DFT results

r²SCAN predicts that Sc8Te4Se3S (R-3m) has a mean Bader charge (Sc) of 1.54 e, a mean Bader charge (Te) of -1.35 e, a mean Bader charge (Se) of -1.62 e and a mean Bader charge (S) of -2.03 e.
r²SCAN gives Na2CeCu2Se4 (C2/m) a mean Bader charge (Na) of 0.87 e, a mean Bader charge (Ce) of 1.79 e, a mean Bader charge (Cu) of 0.35 e and a mean Bader charge (Se) of -1.06 e.